With GGA-PBEsol, we obtain for Pt substituting for Ir in LaIrIn5 (space group P4/mmm) (1 in 4) a density of states within about 0.4 eV of the Fermi level of 0.382 states/eV per atom.
In experiments on HfO2 (phase not stated), the electron affinity is 2.7 eV. With HSE06@PBE, we obtain for the (010) surface of monoclinic HfO2 (space group P21/c) (10.3 Å film) an electron affinity of 1.54 eV.